With HSE06, we obtain for a near-interface O vacancy with 2 N substituted for 2 O beside it, for amorphous SiO₂ on amorphous InGaZnO₄ (0.7 Å into the a-InGaZnO₄ from interface 2) (remark: one site in one model; a metastable level; its depth differs with its charge; this method missed its lab check) a transition level above valence band of amorphous InGaZnO4 (-1/-2) of 2.62 eV.